Computed values

* Cu(111) (bare) versus SiOCH, represented by methylated amorphous SiO2 with 2.8 Si–CH3 and 1.4 OH per nm², initial uptake of RuO4 after the inhibitor acetic acid (100 Pa; a layer with a one-molecule gap in each cell wherever it stays, which leaves SiOCH with none), precursor at 10 Pa: transition-state theory on optB88-vdW//r²SCAN+rVV10 (no better than guessing on published processes) (remark: r2SCAN+rVV10 missed its lab check on sticking probabilities; first steps on ideal surfaces, not a film's selectivity; one patch of a glass that a learned potential made; the slab may have a lower form; this approach missed its lab check on selectivity; uptake on Cu(111) is rough; uptake on SiOCH may be too low) orders of magnitude by which uptake on Cu(111) is faster than on SiOCH at 150 °C 12.0